DFT results

According to r2SCAN on r2SCAN+rVV10 geometries, 2H-MoS2 (P63/mmc) with Re on 4.17% of the Mo sites (7.7×10²⁰ cm⁻³) (bulk layered crystal, periodic array of neutral dopants, at the undoped r2SCAN+rVV10 lattice, no spin-orbit coupling) (remark: not checked against measurements) has a scattering potential of the dopant for conduction electrons (product of cell volume and r.m.s. matrix element, wave vector change 1.32 Å⁻¹, 0.00 eV from the band edge) of 93 eV Å³.

According to TASK on r2SCAN+rVV10 geometries, hexagonal 2H-WSe2 (P63/mmc) with Se sites 1% occupied by Te (3.2×10²⁰ dopants/cm³) (layered bulk, periodic dopants (q = 0), undoped r2SCAN+rVV10 cell, w/o SOC) (remark: not checked against measurements) has a scattering potential of the dopant for conduction electrons (product of cell volume and r.m.s. matrix element, wave vector change 0.76 Å⁻¹, 0.01 eV from the band edge) of 5 eV Å³.

At the r2SCAN level, O-doped Si (Fd-3m, 3.9×10²⁰ cm⁻³, 0.781 at.% substitutional O) (neutral dopant superlattice, r2SCAN cell parameters of the undoped host, mm2 (C_2v) symmetry at the dopant, SOC excluded) (remark: not checked against measurements) shows a scattering potential of the dopant for conduction electrons (product of cell volume and r.m.s. matrix element, wave vector change 0.58 Å⁻¹, 0.04 eV from the band edge) of 70 eV Å³.

According to LAK on r2SCAN geometries, MgZnO2 (Pmc21) with Ce on 3.12% of the Zn sites (6.6×10²⁰ cm⁻³) (ordered alloy, periodic array of neutral dopants, at the undoped r2SCAN lattice, no spin-orbit coupling) (remark: not checked against measurements) has a scattering potential of the dopant for conduction electrons (product of cell volume and r.m.s. matrix element, wave vector change 0.56 Å⁻¹, 0.78 eV from the band edge) of 72 eV Å³.

According to TASK on r2SCAN geometries, In2O3 in the Ia-3 structure with 1.04% substitution of O by I (4.8×10²⁰ cm⁻³) (neutral dopants arranged periodically, fixed undoped r2SCAN cell, without spin-orbit interaction) (remark: not checked against measurements) has a scattering potential of the dopant for conduction electrons (product of cell volume and r.m.s. matrix element, wave vector change 0.54 Å⁻¹, 0.99 eV from the band edge) of 39 eV Å³.

According to LAK on r2SCAN geometries, crystalline Si3Ge (P-4m2) with 1.9×10²⁰ cm⁻³ of As impurities at 0.521% Si-site occupancy (ordered alloy host, neutral periodic dopants, site surrounded by 2 Si and 2 Ge, undoped r2SCAN lattice kept, Wyckoff site symmetry mm2, no SOC) (remark: not checked against measurements; another form is close in energy, and other methods may prefer it) has a scattering potential of the dopant for conduction electrons (product of cell volume and r.m.s. matrix element, wave vector change 0.40 Å⁻¹, 0.20 eV from the band edge) of 57 eV Å³.

According to HSE06 on r2SCAN geometries, InP:Tl (F-43m, [Tl] = 1.2×10²¹ cm⁻³, 6.25% of the In sublattice) (regular array of uncharged dopant atoms, r2SCAN+rVV10-optimized cell of the undoped host, spin-orbit effects omitted) (remark: not checked against measurements) has a scattering potential of the dopant for conduction electrons (product of cell volume and r.m.s. matrix element, wave vector change 1.07 Å⁻¹, 0.81 eV from the band edge) of 59 eV Å³.

At the HSE06 on r2SCAN geometries level, 3C-SiC (F-43m) with Se on 1.56% of the C sites (7.6×10²⁰ cm⁻³) (periodic array of neutral dopants, at the undoped r2SCAN lattice, no spin-orbit coupling) (remark: not checked against measurements) shows a scattering potential of the dopant for conduction electrons (product of cell volume and r.m.s. matrix element, wave vector change 1.44 Å⁻¹, 0.00 eV from the band edge) of 200 eV Å³.

According to TASK on r2SCAN geometries, Zn2SnO4 (P4122) with Hf/(Hf+Sn) = 6.25% (7.7×10²⁰ cm⁻³) (neutral dopants arranged periodically, fixed undoped r2SCAN cell, without spin-orbit interaction) (remark: not checked against measurements) has a scattering potential of the dopant for conduction electrons (product of cell volume and r.m.s. matrix element, wave vector change 0.63 Å⁻¹, 1.11 eV from the band edge) of 59 eV Å³.

At the r2SCAN level, In2O3 in the Ia-3 structure with 1.56% substitution of In by Hf (4.8×10²⁰ cm⁻³) (uncharged dopants in a regular array, each next to 6 oxygen atoms, r2SCAN lattice as before doping, point symmetry 2 at the dopant, SOC ignored) (remark: not checked against measurements; another form is close in energy, and other methods may prefer it) shows a scattering potential of the dopant for conduction electrons (product of cell volume and r.m.s. matrix element, wave vector change 0.54 Å⁻¹, 0.99 eV from the band edge) of 47 eV Å³.

According to TASK on r2SCAN geometries, α-Ga2O3 (R-3c) containing 1.3×10²¹ cm⁻³ substitutional Mo on Ga sites (3.12% site fraction) (neutral dopants arranged periodically, fixed undoped r2SCAN cell, without spin-orbit interaction) (remark: not checked against measurements) has a scattering potential of the dopant for conduction electrons (product of cell volume and r.m.s. matrix element, wave vector change 0.70 Å⁻¹, 1.31 eV from the band edge) of 49 eV Å³.

According to TASK on r2SCAN+rVV10 geometries, hexagonal 2H-MoTe2 (P63/mmc) with Mo sites 2% occupied by Re (2.6×10²⁰ dopants/cm³) (no SOC, bulk layered, periodic neutral dopants at the undoped r2SCAN+rVV10 lattice constants, mm2 site) (remark: not checked against measurements; another form is close in energy, and other methods may prefer it) has a scattering potential of the dopant for conduction electrons (product of cell volume and r.m.s. matrix element, wave vector change 0.71 Å⁻¹, 0.00 eV from the band edge) of 30 eV Å³.